Simulation summary

a 6-layer WSe₂ slab with layer sequence AbA, CaC, BcB, CaC, AbA, BcB, listed from the bottom (site order: bottom to top, uppercase = anion) was studied in r2SCAN+rVV10 (remark: not checked against measurements), where its projected weight of the highest-energy valence band state on layer 6 from the bottom equals 14 %, its CB edge position (0.56 of the way from the zone centre to K) vs. top vacuum level equals -3.930 eV, its contribution of layer 1 from the bottom to the conduction band minimum equals 5 %, its contribution of layer 2 from the bottom to the conduction band minimum equals 21 %, its contribution of layer 3 from the bottom to the conduction band minimum equals 39 % and its contribution of layer 4 from the bottom to the conduction band minimum equals 25 %.